Computed values

| compound | symmetry | case | theory | remark | result |
|---|---|---|---|---|---|
| CrIr | P4/mmm | (110) surface, 5.6 Å film | PBEsol | doubtful | E_vac − EF 5.1 eV |
| rhombohedral Bi1 K1 S1 Se1 | R3m | (11-20) surface plane, film 10.4 angstroms in thickness | PBEsol | - | ionization energy 4.5 eV |
| tetragonal ordered Hf0.5Zr0.5NbSn | I4mm | substitutional Al on the Sn site (next to 4 Hf, 4 Nb and 1 Zr), 1-in-10 replacement | HISS | - | N(E) within ~0.4 eV of EF 0.434 states/eV per atom |
| trigonal Co2 In3 | P-3m1 | - | PET-OMat-S (machine-learned potential) | - | bulk modulus B 97 GPa |
| ZnGa2SnN4 | Pmm2 | neutral N interstitial, 32-atom cell, from the pure elements | r²SCAN+rVV10 | doubtful: it includes the strain energy of another functional's geometry | energy of formation 3.5 eV |
| Sc3HfCu2 | P4/mmm | (110) surface, 9.0 Å film | r2SCAN | - | E_vac − EF 3.4 eV |
| orthorhombic copper germanate | Pmma | freestanding sheet, 1-layer slab | rVV10 | not the ground state | magnetization M 0.2 Bohr magnetons per atom |
| cubic C3 Sc4 | I-43d | substitutional Sb on the Sc site, 1-in-16 replacement | vdW-DF3-opt2 | - | calculated largest Eg near the Fermi energy 0.517 eV; calculated energy gap between occupied and unoccupied states 0.517 eV |